r²SCAN+rVV10 predicts that the (20-1) Sn5S7 surface (space group C2/m) has a surface energy of 0.27 J/m².